Calculated properties

Q: What does r2SCAN+rVV10 on rescaled PBEsol geometries give for the Cu solute atom at the (111) surface of Co (Fm-3m, no. 225) (unreconstructed, with the B step (close-packed, with a triangular microfacet), on the vicinal (332) surface with terraces 11.3 Å wide, one Cu per 7.3 Å of step, with Cu as an adatom on the terrace, in an hcp hollow)?
A: The Cu site moment, m(Cu) is 0.1 μB.